First-principles data

The reaction Ge-O-H* + GaMe3 → Ge-O-GaMe2* + CH4 (next cycle's ligand exchange; following O-H* + GeCl4 → O-GeCl3* + HCl and then O-GeCl3* + H2O → O-GeCl2(OH)* + HCl and then O-GeCl2(OH)* + H2O → O-GeCl(OH)2* + HCl and then O-GeCl(OH)2* + H2O → O-Ge(OH)3* + HCl; the grafted Ge is bonded to one O of the surface) on hydroxylated α-cristobalite SiO₂(101) (single silanols, 4.9 OH/nm²) (periodic cell with a 1.63 nm² cross section) was studied in transition-state theory on HSE06-D3(BJ)//r2SCAN+rVV10 with a CCSD(T) cluster correction (remark: r2SCAN+rVV10 missed its lab check on barriers), where its log10 k for the surface reaction of the adsorbed reactant (k in s⁻¹, 300 °C) equals 5.4 and its log10 k for the surface reaction of the adsorbed reactant (k in s⁻¹, 400 °C) equals 6.5.
The etch step (*N)2(*NH)SiCl + HF(g) + H2O(g) → (*N)2SiClF + *NH2 + H2O(g) (HF breaking the Si-N back bond (to *NH), with H2O as the proton's relay) on Cl/NH-terminated β-Si₃N₄(0001) (6.0 Cl/nm², 6.0 NH/nm²) (periodic slab with a lateral area of 1.50 nm²) was studied in transition-state theory on rev-vdW-DF2//r2SCAN+rVV10 (remark: r2SCAN+rVV10 missed its lab check on barriers; a lower path may exist; the path runs on past a lower adduct), where its log₁₀ of the surface reaction rate constant k (s⁻¹) from the adsorbed state at 25 °C equals -26.0, its log₁₀ of the surface reaction rate constant k (s⁻¹) from the adsorbed state at 250 °C equals -11.0 and its log₁₀ of the surface reaction rate constant k (s⁻¹) from the adsorbed state at 600 °C equals -3.2.